Al4NiPt3 (P4/mmm)
functional: HSE
density of states within about 0.4 eV of the Fermi level: 0.306 states/eV per atom